Crystal	Symmetry	Theory	Distance between the nearest manganese and iodine atoms [Å]	Distance between the nearest antimony and iodine atoms [Å]	Distance between the nearest rubidium and iodine atoms [Å]
trigonal RbMnSbI6	P312	r2SCAN+U+rVV10	2.92	3.03	3.57